trigonal NaInSiF$_6$ (space group P312); LDA; harmonic mean of the directional hole effective masses 1.337 m_0
triclinic Sb$_3$AsNb$_4$O$_{16}$ (space group P1); N12 (remark: doubtful); harmonic mean of the directional hole effective masses 1.578 m_0
trigonal LiTlGeF$_6$ (space group P312); r²SCAN+rVV10; harmonic mean of the directional hole effective masses 1.259 m_0
trigonal CrCdAlF$_6$ (space group P312); PBEsol (remark: doubtful: it relaxed to a cell whose proportions differ from the given one's by over 8%); harmonic mean of the directional hole effective masses 1.038 m_0; maximum spin magnetic moment on a single atom 2.749 μB
orthorhombic Li$_3$NbO$_4$ (space group Imm2); WC (remark: doubtful); harmonic mean of the directional hole effective masses 3.402 m_0
PtPbF6 (space group R-3); PBEsol; harmonic mean of the directional hole effective masses 2.217 m_0; isotropic shear modulus μ (Hill approximation) 9.07 GPa; E$_{VRH}$ 21.58 GPa; elastic stiffness coefficient c$_{11}$ 19.75 GPa; elastic stiffness coefficient c$_{12}$ 0.38 GPa
monoclinic CaN$_6$ (space group P2$_1$/m); SCAN+rVV10; harmonic mean of the directional hole effective masses 3.032 m_0
tetragonal Li$_2$HgSiSe$_4$ (space group I$\bar{4}$); r²SCAN (remark: doubtful); harmonic mean of the directional hole effective masses 1.176 m_0